DFT results

PBEsol predicts that BeCd₂STe₂ (P6₃mc, No. 186) has a formation energy of -0.42 eV atom⁻¹.
optB88-vdW predicts that Cu₂MnGeS₂Te₂ (Fmm2, No. 42) has a density of states within about 0.2 eV of the Fermi energy of 0.188 states/eV per atom, a spin polarization near the Fermi level of 3.63 % and a largest single-site spin moment (m_max) of 4.070 μ_B.
PET-OMat-S (machine-learned potential) predicts that MgHgZnSe₃ (magnesium mercury zinc selenide) (Pmm2, No. 25) has a formation energy of -0.70 eV atom⁻¹.
HSE06 gives the Mg-Zr-Ni compound MgZrNi₂ (P4/mmm, No. 123) a bulk elastic modulus of 92 GPa.
PBEsol predicts that the Ca-Al compound Ca₂Al₃ (Fdd2, No. 43) has an intrinsic resistivity at 300 K of 53.4 micro-ohm cm.
HSE06 gives Sc2InAl3N6 (P-3m1) (+1.6% biaxial strain in the (0001) plane, other dimensions held) a calculated smallest valence-to-conduction band gap at the same k-point of 3.326 eV, an E_strain of 9.133 meV/atom and an average in-plane stress (tensile positive) of 9.177 GPa.
EV93 predicts that YAgS₂ (yttrium silver sulfide) (C2, No. 5) has a calculated energy gap of 1.63 eV.
RPA@r2SCAN gives 3R-WSe2 (R3m) an energy relative to the 2H phase of 7.57 meV/atom.
PBEsol predicts that SnHfSi₂O₈ (P2/m, No. 10) has a calculated energy gap of 2.02 eV.
LDA predicts that MgNi2In (P4/mmm) has a density of states within about 0.2 eV of the Fermi energy of 0.583 states/eV per atom and a Fermi velocity averaged over the Fermi surface of 5.051 10⁵ m/s.
MS2 gives the Ni-Co-Al compound NiCo₂Al₃ (P4/mmm, No. 123) a calculated energy gap of 0.00 eV.
rSCAN predicts that NaCd₂AlS₄ (sodium cadmium aluminum sulfide) (I4̄2m, No. 121) has a cell volume per atom of 23.9 Å³ per atom.